First-principles data

We ran r²SCAN+rVV10 on a slab model of the orthorhombic Pca21 Hf0.5Zr0.5O2 (011) surface (free-standing, 8 cation layers) (c-axis polarization, plane-by-plane Hf/Zr alternation, top and bottom each with 3 NH in place of O per 37 Å² cell) (remark: not checked against measurements; it may have no barrier to the lower form; only metastable) and found that its Δd_4,5/d_bulk (cation layers counted from the positive-polarization face) is -0.4 %, its Δd_5,6/d_bulk (cation layers counted from the positive-polarization face) is -3.1 % and its Δd_6,7/d_bulk (cation layers counted from the positive-polarization face) is 6.6 %.